gas-phase dissociation B(CH2Ph)Cl2 → B(CH2Ph)Cl + Cl
functional: ωB97M-V//ωB97X-D3(BJ)
remark: not checked against measurements
D_0: 5.30 eV

reaction H2* + Br* → HBr* + H* on Al/Sc-terminated Al3Sc(111)
functional: rev-vdW-DF2
TS bond distance of the cleaving H–H bond: 1.81 Å
H-Br bond length in the transition state (forming bond): 1.46 Å
absolute value of the transition-state imaginary frequency, frozen slab: 268 cm⁻¹
net Bader charge of the adsorbate at the transition state: -0.90 e
zero-point energy correction to the forward activation energy: -0.07 eV

4H-SiC (P63mc), Si on C's site next to a vacancy of C, 4H polytype, charge +1, spin 1/2, on the quasi-cubic site of C and the quasi-cubic site of C, about C1 symmetry, nucleus: C with 4 Si at 1.86 to 1.91 Å, 4.96 Å from the atom with the most spin
functional: r2SCAN on HSE06 geometries
spin density integrated over the atom's Voronoi cell: 0.044 electrons

diamond cubic Si, Zn_Si center, charge -1, spin 1/2, about Cs symmetry, nucleus: Zn with 4 Si at 2.35 to 2.50 Å, part of the defect, 2.5 Å from the atom with the most spin
functional: r2SCAN on HSE06 geometries
⁶⁷Zn quadrupolar coupling constant CQ: 31.9 MHz
spin density integrated over the atom's Voronoi cell: 0.113 electrons

Cu2O(100) with 5.6 bridging OH per nm² (a model of copper's native oxide), reaction Ru(acac)2(CO)2 → Ru(acac)(CO)2* + acac* (Ru(acac)2(CO)2 = bis(acetylacetonato)dicarbonylruthenium), 1.43 nm² cell, gas at 10 Pa
functional: transition-state theory on optB88-vdW//r2SCAN+rVV10
remark: r2SCAN+rVV10 missed its lab check on sticking probabilities; a lower path may exist; with estimated vibrations
log10 of the rate constant from the adsorbed state in s⁻¹ at 250 °C: 1.0

amorphous InGaZnO4 of low density (5.24 g/cm³), O atom (bonded to 2 In and 2 Ga; 2.77 Å from the defect) at an O vacancy holding one H (charge -1; as H on metal; the missing O was bonded to 2 Ga and 1 Zn; nearest metals Ga at 2.0 Å, Ga at 2.2 Å, In at 2.6 Å, Zn at 2.6 Å and Ga at 3.3 Å)
functional: r²SCAN
remark: such values missed their lab check; a learned potential made the glass; it may ionize in a larger cell; metals trap two of the electrons, and in HSE06 such forms are almost never as stable as charge +1
¹⁷O quadrupolar coupling constant C_Q: 2.37 MHz
ηQ: 0.48

CoH(PF3)3 adsorbed on Co(0001)
functional: r2SCAN+rVV10//rev-vdW-DF2
remark: the same calculation in rev-vdW-DF2 missed its lab check; some starts fell apart, so it may be short-lived
ΔEf [Co(s), HF(g), PH3(g), H2(g) reference]: -8.37 eV

reaction NH* + O* → OH* + N* on Si-terminated C54-TiSi2(111)
functional: optB88-vdW//rev-vdW-DF2
remark: the same calculation in rev-vdW-DF2 missed its lab check
activation energy relative to the separately adsorbed reactants: 0.57 eV

amorphous In-Ga-Zn oxide (In:Ga:Zn = 1:1:2), O atom (neighbours Ga at 1.81 Å (which has 4 O), In at 2.13 Å (5 O), In at 2.19 Å (5 O); 2.43 Å from the defect) at interstitial H (charge -1; as H on metal; nearest metals In at 1.8 Å, In at 2.0 Å, In at 2.9 Å, Zn at 3.0 Å and Zn at 3.0 Å)
functional: LAK ΔSCF on r2SCAN geometries
remark: not checked against measurements; a learned potential made the glass; usually not the lowest form at this charge; includes a lasting rearrangement of the glass; without the cell's charged background, about 0.2 eV higher per unit of positive charge
ΔEB(O 1s) with respect to the pristine-film O average: -0.55 eV

formation of CH3SiH(CH3)SiH3 from SiH2(CH3)2 and SiH2 via gas-phase insertion
functional: r2SCAN-D4//ωB97X-D3(BJ)
remark: the same calculation in ωB97M-V missed its lab check on activation energies; a lower saddle may exist
298 K enthalpy of the transition structure for elementary step 2 of 2 on the singlet PES relative to infinitely separated reactants: -92.1 kJ/mol

gaseous NiO⁺, quartet, cation of: nickel monoxide
functional: r2SCAN-D4//ωB97X-D3(BJ)
remark: the doublet is spin-contaminated, so the true gap may differ much
electronic energy difference E(doublet) − E(quartet): 0.42 eV

free-standing (010) slab of monoclinic (P21/c) ZrO2 with 6 cation layers, 1 HF adsorbed on each surface per 27 Å² cell
functional: r2SCAN+rVV10
remark: not checked against measurements
cation sublattice layer spacing L1–L2 (L1 at the surface, both faces averaged): 2.619 Å
cation sublattice layer spacing L2–L3 (L1 at the surface, both faces averaged): 2.626 Å
cation sublattice layer spacing L3–L4 (L1 at the surface, both faces averaged): 2.614 Å

wurtzite AlN (P63mc), Si on N's site, net spin 2 μB at charge +1 and 1 μB at charge 0
functional: r²SCAN
remark: such values missed their lab check
Franck–Condon shift dFC in charge state +1, from the geometry of charge state 0: 0.70 eV
Huang–Rhys factor on the q = +1 potential energy surface, starting from the q = 0 structure: 15
accepting-mode phonon energy ħΩ for charge state +1, along the +1/0 configuration coordinate: 37 meV
Franck–Condon shift dFC in charge state 0, from the geometry of charge state +1: 0.78 eV
Huang–Rhys factor on the q = 0 potential energy surface, starting from the q = +1 structure: 15
accepting-mode phonon energy ħΩ for charge state 0, along the +1/0 configuration coordinate: 42 meV

substitutional Os on the Mo site in freestanding 2H-MoTe2 monolayer
functional: dielectric-dependent range-separated hybrid r2SCAN
remark: such values missed their lab check
(0/−) acceptor level above the valence band: 1.52 eV
(0/−) acceptor level below the conduction band: 0.39 eV
(0/-1) charge transition level relative to the vacuum level: -3.88 eV

gaseous Ta(NEt)H3, name: (ethylimido)trihydridotantalum
functional: ωB97M-V without VV10//ωB97X-D3(BJ)
μ_tot: 0.31 D

alpha-quartz SiO2, Mg_Si–C_Si pair, charge -2, C1 symmetry, local vibrational mode: the 3rd highest of 4, in a phonon gap
functional: HSE06 at r2SCAN's lattice
remark: its lab check passed, but had no case like this
harmonic vibrational frequency: 956 cm⁻¹

Ta–O bond cleavage in TaO(OH)2-OTaO(OH)2 (a cluster model of Ta2O5) by aqueous NH2OH attacking through its O atom, 1 M etchant, 3 more waters treated explicitly, bond from the metal to the incoming group forms first
functional: ωB97M-V/SMD//B3LYP-D4
remark: this method missed its lab check; the metal has fewer neighbors than in many solids, so may react far more easily than its film; the metal may hold too few waters; ωB97M-V's barriers on metals are below measured ones; forms with a further bridge, which can be much lower, were left out
ΔG‡(25 °C, largest rise from reactants or any earlier minimum): 53.1 kJ/mol
log10 of the per-bond transition state theory rate in s⁻¹ at 25 °C in 1 M etchant: 3.5

organosilicate glass (SiCOH) with one methyl group to each Si (modelled as Si22C22O33H66), reaction Si-O + HCl → Si-Cl + H-O of one molecule with one Si-O bond, at one 1.64 Å bond picked for a low transition state, with the attacked Si bonded to O at 1.62, O at 1.64, O at 1.65 and C at 1.84 Å, and the leaving O to 2 Si at an angle of 127° to the bond, with the molecule beside it, before it reacts
functional: r2SCAN+rVV10
remark: the glass is a bond-switching model
distance of the departing oxygen atom from the attacked silicon atom: 1.66 Å
distance between the attacked Si and the Cl of the molecule: 3.78 Å
distance of the transferred hydrogen atom from the molecule's chlorine atom: 1.31 Å
O(leaving)–H(transferred) distance: 1.78 Å

aqueous cleavage of the Si-F bond of Si(OH)3-F by water (helped by NH4⁺), associative pathway, 3 additional explicit waters, etchant concentration 1 mol/L
functional: ωB97M-V/C-PCM//B3LYP-D4
remark: this method missed its lab check; in ωB97M-V/SMD it lies below a neighboring minimum, so is no barrier from that side
relative Gibbs energy of TS2 (hydrogen transfer, 25 °C, separated reactants as zero): 54.0 kJ/mol

H_i point defect near the interface of a-Al2O3 on a-InGa3Zn2O8, d = 5.7 Å from interface 2 into a-Al2O3, bonding: 1 O (q = +1), 2 Al (q = -1)
functional: HISS
remark: one site in one model; its depth differs with its charge; the same calculation in HSE06 missed its lab check
effective correlation energy U (negative for negative-U behavior), charge state 0: -3.50 eV

amorphous oxide with a metal composition of In:Ga:Zn = 1:3:6, O atom (bonded to 4 Zn; to 3 Zn without the defect; 3.35 Å from the defect) at interstitial H (charge -1; as a hydroxyl; nearest metals Zn at 2.5 Å, Ga at 2.5 Å, In at 2.6 Å, Zn at 2.6 Å and Zn at 2.9 Å)
functional: r²SCAN
remark: not checked against measurements; a learned potential made the glass; metals trap two of the electrons, and in HSE06 such forms are almost never as stable as charge +1; includes a lasting rearrangement of the glass; without the cell's charged background, about 0.2 eV higher per unit of positive charge; with the core hole its sign may differ
O 1s XPS binding energy shift (initial-state approximation) referenced to the mean of all O sites in the defect-free film: -0.37 eV
O 1s BE shift (initial state only, same atom, defective minus pristine): -0.05 eV

gas-phase reaction Cr(hfac)3 + H2O → Cr(OH)(hfac)2 + Hhfac, hfac: hexafluoroacetylacetonato
functional: ωB97M(2)//PBE0-D3(BJ)
remark: not checked against measurements
reaction enthalpy change, ΔH_rxn (298 K): 148.0 kJ/mol

Hf adatom on a free-standing GaS monolayer containing a single top-layer S vacancy
functional: HSE06+rVV10 on r2SCAN+rVV10 geometries
remark: not checked against measurements; assumes that the spin changes freely; leaving the opening costs more
penetration barrier through the sheet from the most stable site: 3.99 eV

amorphous Al2O3 film surface with an areal OH density of 7.2/nm², acetic acid adsorbed, 1.11 nm² surface unit cell
functional: transition-state theory on optB88-vdW//r2SCAN+rVV10
remark: not checked against measurements; includes a surface proton's move; one patch of a glass that a learned potential made; the slab has a lower form
kB T² d ln k_des/dT for molecular desorption at 250 °C: 1.36 eV
log10 of the rate constant for non-dissociative desorption in s⁻¹ at 150 °C: 2.2
log10 of the rate constant for non-dissociative desorption in s⁻¹ at 250 °C: 5.3
log10 of the rate constant for non-dissociative desorption in s⁻¹ at 350 °C: 7.4
log10 of the rate constant for non-dissociative desorption in s⁻¹ at 450 °C: 8.9

reaction AlHBr2(g) → AlHBr(g) + Br(g)
functional: PBE0-D3(BJ)//ωB97X-D3(BJ)
remark: not checked against measurements
D_0: 4.21 eV

amorphous solid Mo48Si12C40, formed by rapid cooling of the melt
functional: LDA on PBEsol geometries
remark: some light atoms bonded to each other; a learned potential made the glass
total DOS per atom at the Fermi energy: 0.46 states/(eV atom)

first TS in the Si-O bond-breaking reaction of NH2O⁻(aq) with the SiO2 model cluster Si(OSiH3)2(OH)-OSiH3, 3 further explicit waters, etchant at 1 mol/L, associative path; at this point: Si-O forms and 2 H transfers
functional: ωB97M-V/SMD//B3LYP-D4
Si–O(leaving group) Wiberg bond index: 0.61
IAO-derived charge of the silicon center: 1.87 e
leaving O atom charge (IAO): -1.03 e
Si-O Wiberg bond order (forming bond): 0.24

polar orthorhombic HfO2 (space group 29) with cation-site Sr at 3.12% and compensating O vacancies on 1.56% of the O sublattice, (111)-oriented film, ε = -3% (biaxial), one Hf31SrO63 special quasirandom structure, monodomain, x1 along the long cell axis, x3 along P referenced to fluorite
functional: PBEsol
remark: not checked against measurements
piezoelectric stress constant e33: -2.17 C/m²
piezoelectric stress constant e31: -1.13 C/m²
piezoelectric stress constant e32: -1.85 C/m²
piezoelectric stress constant e15: -0.11 C/m²
piezoelectric stress constant e24: 0.70 C/m²

diamond (C), N_i center, net charge +1 e
functional: PBEsol
remark: from a small supercell, whose images affect the defect strongly
d(N–C) to the closest C atom: 1.26 Å
d(N–C) for the 2nd–3rd nearest C atoms: 1.39 Å

transition state of the gas-phase abstraction Ru(PhEt)(chd) + H → Ru(cyclo[C(CH2CH2)CHCHCHCHCH])(chd) + H2, doublet path; PhEt: ethylbenzene, chd: 1,3-cyclohexadiene
functional: ωB97X-D3(BJ)
r_C–H (breaking bond): 1.40 Å
Mayer bond order of the scissile carbon–hydrogen bond: 0.43
interatomic distance of the nascent H-H bond: 0.92 Å
MBO of the forming H–H bond: 0.57

RuI adsorbed at the Ru/Si-terminated (110) face of CsCl-type RuSi
functional: rev-vdW-DF2
nearest surface Si distance from adsorbate Ru: 2.22 Å
nearest-neighbor distance from adsorbate Ru to surface Ru: 2.48 Å
nearest surface Ru distance from adsorbate I: 2.85 Å
d_Ru–I of the adsorbed species: 2.70 Å

scission of CH3NH* into CH3N* and H* on γ-TiAl(110) terminated by Al
functional: RPBE//rev-vdW-DF2
ETS − EIS, with the adsorbed reactant as initial state: 1.04 eV